First-principles data

Crystal  Space group  System  Theory  Remark  Result
gas-phase protolysis Ti(N(CH3)2)3Cp + N2H4 → Ti(N(CH3)2)2(NH2NH)Cp + HN(CH3)2  -  -  ωB97M-V//ωB97X-D3(BJ)  -  Eckart tunneling factor at the highest transition state (100 °C) 2.7; Eckart tunneling factor at the highest transition state (200 °C) 1.8; Eckart tunneling factor at the highest transition state (300 °C) 1.5; Eckart tunneling factor at the highest transition state (400 °C) 1.3
oxidation of the Si-Si bond of a cluster-model native oxide of silicon, SiH(OSiH3)(SiH3)-SiH3, by H2O2 with added NH3 in water  -  3 further explicit waters, etchant at 1 mol/L, its parts already together, multistep oxidation  PBE0-D3(BJ)/SMD//B3LYP-D4  this method missed its lab check; the change with temperature is unreliable  log10 of the Eyring rate per bond in s⁻¹ (80 °C, 1 mol/L of preassociated etchant) 5.3
baddeleyite (zirconium dioxide)  -  yttrium–nitrogen defect pair (YZr–NO), charge +1, at a 3-fold site of O, C1 symmetry, atom: the defect's N, with 1 O, 2 Zr and 1 Y as neighbours  DFT-r2SCAN  -  single-atom (Einstein) wavenumber (stiffest axis, with all other atoms held) 760 cm-1; single-atom (Einstein) wavenumber (middle axis, with all other atoms held) 566 cm-1; single-atom (Einstein) wavenumber (softest axis, with all other atoms held) 328 cm-1
α-quartz silicon dioxide  P3_221  vacancy–zirconium defect pair (VO–ZrSi), net spin 1 μB at charge +1 and 0 μB at charge 0  HISS  one charge is never the lowest (negative U); such values missed their lab check  emission width at 0 K (electron capture at charge +1) 0.72 eV; emission width at 0 K (hole capture at charge 0) 0.70 eV
Ru(0001) surface with a (2×2) overlayer of O in hcp hollows at 0.25 ML coverage  -  band of the bend of CH bonded to two C and Pt (mixed with the C-C stretch of CH bonded to two C and Pt; the 3rd highest in wavenumber of 5 such; 3 modes per cell) at the reacting site after the step Pt(MeCp)Me3 → C9H15Pt* + H* (Pt(MeCp)Me3 dissociates at a C-H bond of the ring's methyl), 1.0 nm² cell  r²SCAN+rVV10  such values missed their lab check in r2SCAN+rVV10; the product may have lower forms  harmonic wavenumber of the band's lowest mode 1049 cm-1; harmonic wavenumber of the band's highest mode 1068 cm-1
amorphous In-Zn oxide (In:Zn = 5:1)  -  O atom (bonded to 3 In and 1 Zn; 3.72 Å from the defect) at interstitial H (charge -1; as a hydroxyl; nearest metals Zn at 2.4 Å, Zn at 2.4 Å, Zn at 2.5 Å, In at 2.5 Å and In at 3.1 Å)  DFT-r2SCAN  such values missed their lab check; a learned potential made the glass; metals trap two of the electrons, and in HSE06 such forms are almost never as stable as charge +1; includes a lasting rearrangement of the glass  quadrupole coupling C_Q of ¹⁷O 2.01 MHz; field-gradient asymmetry η 0.32
HZO (HfZrO4)  Pc  tantalum–nitrogen defect pair (TaHf–NO), polar orthorhombic phase, Hf and Zr in alternate (001) planes, charge +1, spin 1/2, on the O site with 2 Hf and 1 Zr at a mean 2.11 Å, about C1 symmetry, nucleus: Ta with 1 N at 2.00 Å and 6 O at 2.01 to 2.17 Å, part of the defect, 2.0 Å from the atom with the most spin  DD-PBE0 on HSE06 geometries  transition-metal guests' couplings missed their lab check; this charge is never the stable one; the isotropic part lacks core polarization  axial ¹⁸¹Ta hyperfine coupling b (A∥ = a + 2b) 2.33 MHz
a-In-Zn-O (cation ratio In:Zn = 1:3)  -  O atom (of a hydroxyl; neighbours Zn at 2.04 Å (which has 4 O), Zn at 2.07 Å (4 O), In at 2.31 Å (6 O); H at 1.005 Å; 1.01 Å from the defect) at interstitial H (charge +1; as a hydroxyl; nearest metals Zn at 2.2 Å, Zn at 2.5 Å, In at 2.7 Å, In at 2.8 Å and Zn at 2.8 Å), 1 eV broadening, energy scale calibrated to ZnO's measured peak  LAK with a full core hole on r²SCAN geometries  such values missed their lab check; a learned potential made the glass  onset of the O K-edge absorption (where the cross-section reaches 0.25 Mb) 533.29 eV; centroid of the O K-edge absorption (over 528 to 548 eV) 539.36 eV; peak energy of the O K-edge absorption (the only peak) 539.3 eV
diffusion of the pair of substitutional Cu and a vacancy on Si sites along the (011) twin boundary in MnP-type NiSi  -  -  DFT-r2SCAN  not checked against measurements  segregation energy from the same defect in bulk NiSi (negative if bound) -0.32 eV
hafnium mononitride (HfN)  Fm-3m  self-supporting film (orientation (111), thickness 2.99 nm), 23 atomic layers, both faces Hf-terminated  RPBE on rescaled r²SCAN geometries  not checked against measurements  excess energy over the bulk crystal (0 K, surplus atoms referred to Hf metal) 0.087 eV/atom; excess energy per nominal surface area (0 K, surplus atoms referred to Hf metal) 1.78 J/m²
zinc-blende GaAs  F-43m  Hf on Ga's site, neutral, 1 unpaired electron  DFT-HSE06  from a small supercell, whose images affect the defect strongly; the force constants are rough  on-site force constant of Hf (softest direction) 13.3 eV/Å²; on-site force constant of Hf (intermediate direction) 14.0 eV/Å²; on-site force constant of Hf (stiffest direction) 14.0 eV/Å²
bare W(110)  -  surface W atom (bonded to 10 W, and to 2 C of the adsorbate; level with the adsorbate-free surface's top heavy atom) beside intact adsorbed W(CO)6, coverage 0.88 per nm²  RPBE ΔSCF on r²SCAN+rVV10 geometries  its lab check passed, but had no case like this; partly dissociated, with a bond stretched by over 18%; at best metastable, as a reacted form is lower  core-level W 4f7/2 binding energy (from the Fermi level, calibrated to one measured line) 31.08 eV; core-level W 4f7/2 binding-energy shift (relative to the substrate's own line) -0.31 eV
(-111) surface of monoclinic HfO2, originally clean, then F-substituted (O replaced by 2 F, 0.8 per nm²)  -  recoil ejection of HfF from the surface, kick along the outward normal to the group HfF as a whole with ligands that it shared with its neighbours, which has 5 Hf-O, 1 Hf-F and 1 F-Hf bonds to the surface and whose Hf lies 1.23 Å below the highest atom, 1.31 nm² cell at 0 K, one trajectory after a recoil of 19.28 eV, the departing fragment being the kicked atoms with any ligands that hung on them, less any that have broken away  r²SCAN molecular dynamics  may be off, as the trajectory didn't conserve energy well  rise of the departing fragment (at 13.57 fs) 0.58 Å; rise of the departing fragment (at 24.88 fs) 1.01 Å; rise of the departing fragment (at 39.9 fs) 1.53 Å; rise of the departing fragment (at 56.87 fs) 2.02 Å; rise of the departing fragment (at 79.72 fs) 2.53 Å; rise of the departing fragment (at 109.13 fs) 3.01 Å
SiH3N(CH3)2* → SiH2N(CH3)2* + H* on tetragonal MoSi2(112), Si-terminated, 2.4 (CH3)3CN nm⁻² precoverage  -  1.65 nm² cell  RPBE//rev-vdW-DF2  the reactant is unbound in this method, so this means little  activation barrier from the adsorbed reactant 1.88 eV
Al2O3 on (0001)-oriented Al0.25Ga0.75N  -  N atom (bonded to 2 Al at 1.90 to 1.91 Å and 2 Ga at 1.95 to 1.97 Å; 3.2 Å from the defect's centre; 4.1 Å into the Al0.25Ga0.75N from the interface at the Ga face (0001) of Al0.25Ga0.75N) at an N vacancy (charge +1; 4.0 Å into the Al0.25Ga0.75N from the interface at the Ga face (0001) of Al0.25Ga0.75N) in a stack  HSE06 ΔSCF  atoms' shifts narrowly missed their lab check; one small model of the interface; the glass has partly ordered  core-level N 1s binding-energy shift (relative to the same atom without the defect) 0.35 eV
amorphous In-Ga-Zn oxide (In:Ga:Zn = 1:2:1)  -  In atom (bonded to 5 O; 3.66 Å from the defect) at an O vacancy holding two H (charge +2; as one H on metal and a hydroxyl; the missing O was bonded to 2 Ga and 1 Zn; nearest metals Ga at 1.7 Å, Zn at 2.1 Å, Ga at 2.9 Å, Ga at 3.1 Å and Zn at 3.3 Å)  HSE06 on r²SCAN geometries  such values missed their lab check, which had only other elements; a learned potential made the glass; includes a lasting rearrangement of the glass  quadrupole coupling C_Q of ¹¹⁵In 104 MHz
amorphous SiO2 with a monoclinic HfO2(001) overlayer  -  Si atom (bonded to 3 O at 1.65 to 1.66 Å and 1 Si at 2.42 Å; 1.4 Å from the defect's centre; 5.2 Å into the amorphous SiO2 from the interface) at an O vacancy (charge 0; 6.2 Å into the amorphous SiO2 from the interface) in a stack  DFT-HSE06  one small model of the interface  intrinsic-atomic-orbital (IAO) charge of Si (ground state) 1.38 e
the Ir adatom on fcc Ir(210)  -  ideal cut  DFT-r2SCAN  this method missed its lab check; this ideal face wouldn't be stable in equilibrium  migration barrier (along [001]) 1.31 eV; migration barrier (across [001]) 1.67 eV
HF-mediated Ga–N bond scission in the GaN model cluster Ga(OH)F(H2O)-NHGa(OH)2(H2O) in water  -  3 further explicit waters, etchant at 1 mol/L, a path on which the metal first binds the new group  ωB97M-V/C-PCM//B3LYP-D4  this method missed its lab check; the change with temperature is unreliable; the metal has fewer neighbors than in many solids, so may react far more easily than its film; the metal may hold too few waters; ωB97M-V's barriers on metals are below measured ones; forms with a further bridge, which can be much lower, were left out  log10 of the Eyring rate per bond in s⁻¹ (80 °C, 1 mol/L of etchant) 3.4
HF2⁻-mediated Si–N bond breaking in the Si(OH)3-NHSiH3 cluster model of silicon nitride in water  -  1 further explicit water, etchant at 1 mol/L, associative path  ωB97M-V/SMD//B3LYP-D4  this method missed its lab check; with so few waters the separated reactants lie too high, so the etchant seems too reactive  electronic energy of the product complex relative to the separated reactants -90.8 kJ/mol
tantalum metal (Ta)  Im-3m  selenium on a tantalum site at a coherent twin boundary (CTB) on (112), after sliding sideways from the ideal structure  DFT-r2SCAN  not checked against measurements; the reference site may not be converged  segregation energy (on the site nearest the fault plane, negative if bound) -0.224 eV; segregation energy (on the lowest site near the fault, negative if bound) -0.358 eV
cubic Y2O3  Ia-3  vacancy of O next to a vacancy of Y, charge -2, spin 1/2, on the Y site with 6 O at a mean 2.28 Å, about C1 symmetry, nucleus: O with 4 Y at 2.23 to 2.38 Å, 2.25 Å from the atom with the most spin  DD-PBE0 on HSE06 geometries  -  isotropic ¹⁷O hyperfine coupling a -8.90 MHz; axial ¹⁷O hyperfine coupling b (A∥ = a + 2b) -1.40 MHz; net spin on the atom (in its Voronoi cell) 0.011 electrons
loss of one O atom from adsorbed POF3 to the Rh(100) surface, leaving PF3* and O*  -  -  rev-vdW-DF2  this method missed its lab check  activation barrier from the adsorbed reactant 0.15 eV; energy of the transition state relative to the gas-phase reactant -0.68 eV
bare p(2×2) buckled-dimer (100) surface of germanium modified by adding 0.8 HBr per square nanometer  -  recoil ejection of Br from the surface, kick along the outward normal to the Br atom, which has 1 Br-Ge bond to the surface and is outermost, 1.28 nm² cell at 0 K, one trajectory after a recoil of 3.839 eV  r²SCAN molecular dynamics  -  greatest force pulling the Br back 1.87 eV/Å; rise of the Br at the greatest force 0.66 Å; angle of its flight from the normal (as the Br comes clear) 18 degrees; kinetic energy of its lateral motion (as the Br comes clear) 0.06 eV; kinetic energy of the slab (as the Br comes clear) 0.14 eV; largest displacement in the slab (as the Br comes clear) 0.47 Å
niobium monocarbide (NbC)  Fm-3m  silver diffusion via vacancies, on C's site, paired with a vacancy of C  DFT-r2SCAN  this method missed its lab check  activation energy of diffusion at a fixed vacancy concentration 3.13 eV
magnesia (MgO)  -  vacancy–scandium defect pair (VO–ScMg), charge 0, spin 1/2, about C2v symmetry, nucleus: O with 5 Mg at 2.07 to 2.11 Å and 1 Sc at 2.25 Å, 2.25 Å from the atom with the most spin  DD-PBE0 on HSE06 geometries  -  isotropic ¹⁷O hyperfine coupling a 0.44 MHz; axial ¹⁷O hyperfine coupling b (A∥ = a + 2b) -1.82 MHz; quadrupole coupling eQVzz/h of ¹⁷O -0.34 MHz; net spin on the atom (in its Voronoi cell) 0.019 electrons
cubic diamond (carbon)  -  zinc on a lattice site (ZnC), net spin 1 μB at charge -1 and 0 μB at charge -2  DFT-r2SCAN  this method missed its lab check  transition level above valence band (-1/-2) 2.59 eV; transition level below conduction band (-1/-2) 1.77 eV
bare Si(111), with adatoms and rest atoms (2×2)  -  one impact of a neutral 25 eV Ar atom, incident along the normal, on a line that passes 1.28 Å from Si 1.3 Å below the top and 1.35 Å from Si 1.8 Å below the top, slab at 0 K, depths below the host's highest atom, negative above it  r²SCAN molecular dynamics  one trajectory, not a mean  gain in potential energy (at 330.2 fs) 10.94 eV; gain in potential energy (at 540.2 fs) 7.40 eV
Si–O bond cleavage in Si(OH)3-OHf(OH)3 (hafnium silicate cluster model) by HF2⁻ in aqueous solution  -  3 further explicit waters, etchant at 1 mol/L, associative path  PBE0-D3(BJ)/SMD//B3LYP-D4  this method missed its lab check; includes the metal's uptake of water; the metal may hold too few waters; forms with a further bridge, which can be much lower, were left out  Gibbs energy of the reactant complex relative to the separated reactants (25 °C) -48.1 kJ/mol
Si-site Cl at the coincidence heterointerface of NiSi2(111) (Si termination) with TaN(0001) (WC prototype, Ta termination)  -  one solute atom per 0.88 nm², matched at 7:12 surface cells, rotated by 10.9°, TaN strained by -1% and -1%  RPBE  the same calculation in r2SCAN missed its lab check; an idealized interface, with no sites tried inside the TaN; the conductor would break within itself first  Rice-Wang change in the work of separation per solute atom (negative if embrittling) (solute on the TaN fracture surface) -4.16 eV
amorphous In-Ga oxide (In:Ga = 1:1)  -  O atom (bonded to 4 In; 3.61 Å from the defect) at an O vacancy with one H 4.3 Å away (charge -1; as H on metal; the missing O was bonded to 1 In and 2 Ga; the metals nearest to the vacant site are Ga at 1.6 Å, Ga at 1.7 Å, In at 1.8 Å, Ga at 2.7 Å and Ga at 4.2 Å)  LAK on r²SCAN geometries  such values missed their lab check; a learned potential made the glass; metals trap two of the electrons, and in HSE06 such forms are almost never as stable as charge +1  quadrupole coupling C_Q of ¹⁷O -0.77 MHz
the aqueous cleavage of the Si-N bond of Si(NH2)2-NH in the ring Si(NH2)2NH(SiH2NH)3 (a cluster model of silicon nitride) by HF with H3O⁺  -  3 further explicit waters, etchant at 1 mol/L, its parts already together, an alternative to the lowest path found, associative path  PBE0-D3(BJ)/SMD//B3LYP-D4  this method missed its lab check; the vibrations don't confirm a saddle; ωB97M-V's Si-N barriers are far below those from measured etch rates  Gibbs energy barrier at 25 °C (largest rise from the reactants or any minimum reached first) 56.3 kJ/mol